{"formula": "amorphous In-Ga-Zn oxide (In:Ga:Zn = 5:1:3)", "case": "Zn atom (neighbours O at 1.96, 2.09, 2.22 and 2.29 Å; H at 1.68 Å; nearest metal Zn at 2.70 Å; 1.68 Å from the defect) at interstitial H (charge -1; as H on metal; nearest metals Zn at 1.7 Å, Zn at 1.8 Å, Zn at 1.9 Å, In at 3.3 Å and In at 3.3 Å)", "xc": "HSE06 on r²SCAN geometries", "remark": "such values missed their lab check; a learned potential made the glass; usually not the lowest form at this charge", "⁶⁷Zn quadrupole coupling C_Q (eQV_zz/h) [MHz]": 33.4, "EFG asymmetry parameter η": 0.67}
{"formula": "a-InGaZnO (In:Ga:Zn = 1:3:6)", "case": "Zn atom (bonded to 4 O; to 5 O without the defect; 3.48 Å from the defect) at an O vacancy (charge +2; the missing O was bonded to 1 In and 2 Zn; nearest metals In at 2.1 Å, Zn at 2.3 Å, Zn at 3.0 Å, Ga at 3.3 Å and Zn at 3.4 Å)", "xc": "r2SCAN", "remark": "such values missed their lab check; a learned potential made the glass", "⁶⁷Zn quadrupole coupling C_Q (eQV_zz/h) [MHz]": 15.8, "EFG asymmetry parameter η": 0.52}
{"formula": "amorphous InGaZnO4 cooled from the melt at 3 K/ps", "case": "Zn atom (bonded to 4 O; 3.21 Å from the defect) at interstitial H (charge -1; as H on metal; nearest metals Zn at 1.7 Å, In at 2.0 Å, Ga at 2.4 Å, Zn at 3.0 Å and Ga at 3.1 Å)", "xc": "HSE06 on r²SCAN geometries", "remark": "such values missed their lab check; a learned potential made the glass; usually not the lowest form at this charge", "⁶⁷Zn quadrupole coupling C_Q (eQV_zz/h) [MHz]": 12.7}
{"formula": "a-InGaZnO (In:Ga:Zn = 2:1:1)", "case": "Zn atom (bonded to 4 O; 2.83 Å from the defect) at an O vacancy (charge 0; the missing O was bonded to 1 In, 1 Ga and 2 Zn; nearest metals In at 1.5 Å, Ga at 1.8 Å, Zn at 1.8 Å, Zn at 2.8 Å and Ga at 3.7 Å)", "xc": "LAK on r²SCAN geometries", "remark": "such values missed their lab check; a learned potential made the glass", "⁶⁷Zn quadrupole coupling C_Q (eQV_zz/h) [MHz]": -22.5}
{"formula": "a-InZnO (In:Zn = 2:1)", "case": "Zn atom (bonded to 4 O at 1.91 to 2.05 Å), pristine, quenched model 1", "xc": "r²SCAN with semicore states", "remark": "such values missed their lab check; a learned potential made the glass", "⁶⁷Zn quadrupole coupling C_Q (eQV_zz/h) [MHz]": 19.6}
{"formula": "a-InZnO (In:Zn = 1:5)", "case": "Zn atom (bonded to 4 O; 2.92 Å from the defect) at an O vacancy (charge +2; the missing O was bonded to 4 Zn; nearest metals Zn at 1.7 Å, Zn at 2.1 Å, Zn at 2.9 Å, Zn at 2.9 Å and Zn at 3.0 Å)", "xc": "HSE06 on r²SCAN geometries", "remark": "such values missed their lab check; a learned potential made the glass", "⁶⁷Zn quadrupole coupling C_Q (eQV_zz/h) [MHz]": 28.0}
{"formula": "a-GaZnO (Ga:Zn = 1:5)", "case": "Zn atom (bonded to 5 O; 3.87 Å from the defect) at an O vacancy (charge +2; the missing O was bonded to 1 Ga and 2 Zn; nearest metals Zn at 2.3 Å, Zn at 2.6 Å, Zn at 2.7 Å, Zn at 2.7 Å and Ga at 3.1 Å)", "xc": "LAK on r²SCAN geometries", "remark": "such values missed their lab check; a learned potential made the glass; includes a lasting rearrangement of the glass", "⁶⁷Zn quadrupole coupling C_Q (eQV_zz/h) [MHz]": 16.0}
{"formula": "a-InGaZnO (In:Ga:Zn = 4:2:3)", "case": "Zn atom (bonded to 4 O; to 5 O without the defect; 3.29 Å from the defect) at interstitial H (charge -1; as H on metal; nearest metals Zn at 1.7 Å, In at 2.0 Å, Zn at 2.4 Å, Ga at 3.2 Å and In at 3.2 Å)", "xc": "r2SCAN", "remark": "such values missed their lab check; a learned potential made the glass; usually not the lowest form at this charge", "⁶⁷Zn quadrupole coupling C_Q (eQV_zz/h) [MHz]": -14.9, "EFG asymmetry parameter η": 0.44}
{"formula": "amorphous In-Ga-Zn oxide (In:Ga:Zn = 1:2:1)", "case": "Zn atom (bonded to 4 O; to 5 O without the defect; 1.81 Å from the defect) at an O vacancy (charge 0; the missing O was bonded to 1 In, 1 Ga and 1 Zn; nearest metals Ga at 1.6 Å, Zn at 1.8 Å, In at 2.0 Å, Zn at 3.4 Å and Ga at 3.5 Å)", "xc": "HSE06 on r²SCAN geometries", "remark": "such values missed their lab check; a learned potential made the glass", "⁶⁷Zn quadrupole coupling C_Q (eQV_zz/h) [MHz]": 6.8}
{"formula": "amorphous In-Zn oxide (In:Zn = 1:1)", "case": "Zn atom (bonded to 4 O and 1 H; to 4 O without the defect; 1.81 Å from the defect) at interstitial H (charge -1; as H on metal; nearest metals Zn at 1.7 Å, Zn at 1.8 Å, In at 2.8 Å, Zn at 2.9 Å and Zn at 3.1 Å)", "xc": "r2SCAN", "remark": "such values missed their lab check; a learned potential made the glass; usually not the lowest form at this charge", "⁶⁷Zn quadrupole coupling C_Q (eQV_zz/h) [MHz]": 21.9, "EFG asymmetry parameter η": 0.44}
{"formula": "a-InGaZnO (In:Ga:Zn = 1:1:4)", "case": "Zn atom (bonded to 4 O; 2.87 Å from the defect) at interstitial H (charge -1; as a hydroxyl; nearest metals Zn at 2.2 Å, Zn at 2.3 Å, In at 2.5 Å, Zn at 2.7 Å and Zn at 2.9 Å)", "xc": "HSE06 on r²SCAN geometries", "remark": "such values missed their lab check; a learned potential made the glass; metals trap two of the electrons, and in HSE06 such forms are almost never as stable as charge +1; includes a lasting rearrangement of the glass", "⁶⁷Zn quadrupole coupling C_Q (eQV_zz/h) [MHz]": 37.8}
{"formula": "a-InGaZnO (In:Ga:Zn = 2:2:1)", "case": "Zn atom (bonded to 4 O at 1.89 to 2.15 Å), pristine, quenched model 5", "xc": "HSE06 on r²SCAN geometries", "remark": "such values missed their lab check; a learned potential made the glass; the sign means little, as η is near 1", "⁶⁷Zn quadrupole coupling C_Q (eQV_zz/h) [MHz]": 20.8}